Zn4PdCa2Si3 (P-4m2), Sr_Ca center, 1-in-8 replacement by r2SCAN+SOC => DOS near E_F (about ±0.4 eV) 0.303 states/eV per atom
Al3Ir (P63/mmc), Pd_Ir center, dopant: Pd, 25% by DFT (LDA) => DOS near E_F (about ±0.4 eV) 0.270 states/eV per atom